Simulation summary

compound, symmetry, system, functional, result
In2Se2S, C2/m, electrons, HSE06 + spin-orbit coupling, Seebeck coefficient S at T = 900 K and doping concentration 1e+18 cm⁻³ -475 uV/K; Seebeck coefficient S at T = 900 K and doping concentration 1e+19 cm⁻³ -290 uV/K; Seebeck coefficient S at T = 900 K and doping concentration 1e+20 cm⁻³ -171 uV/K; Seebeck coefficient S at T = 900 K and doping concentration 1e+21 cm⁻³ -93 uV/K
AgAlCdTe3, Cm, n-type carriers, HSE06 + spin-orbit coupling, Seebeck coefficient S at T = 900 K and doping concentration 1e+18 cm⁻³ -460 uV/K; Seebeck coefficient S at T = 900 K and doping concentration 1e+19 cm⁻³ -280 uV/K; Seebeck coefficient S at T = 900 K and doping concentration 1e+20 cm⁻³ -173 uV/K
Bi2Cu2O2SeTe, P4mm, n-type carriers, HSE06 + spin-orbit coupling, Seebeck coefficient S at T = 900 K and doping concentration 1e+18 cm⁻³ -24 uV/K; Seebeck coefficient S at T = 900 K and doping concentration 1e+19 cm⁻³ -65 uV/K; Seebeck coefficient S at T = 900 K and doping concentration 1e+20 cm⁻³ -152 uV/K
O6Se2Ti, P2_1/c, n-type carriers, HSE06 + spin-orbit coupling, Seebeck coefficient S at T = 900 K and doping concentration 1e+18 cm⁻³ -788 uV/K; Seebeck coefficient S at T = 900 K and doping concentration 1e+19 cm⁻³ -590 uV/K; Seebeck coefficient S at T = 900 K and doping concentration 1e+20 cm⁻³ -392 uV/K; Seebeck coefficient S at T = 900 K and doping concentration 1e+21 cm⁻³ -196 uV/K